- Ge1 Te1 (space group Pnma): DFT-r2SCAN dimensionless Fröhlich hole–LO-phonon coupling strength 0.18, dimensionless Fröhlich coupling strength for conduction electrons 0.19
- scheelite-type YVO4 (space group I41/a), electrons: HSE06+SOC S at carrier concentration 1e+18 cm⁻³ and T = 900 K -855 uV/K, S at carrier concentration 1e+19 cm⁻³ and T = 900 K -657 uV/K, S at carrier concentration 1e+20 cm⁻³ and T = 900 K -459 uV/K, S at carrier concentration 1e+21 cm⁻³ and T = 900 K -261 uV/K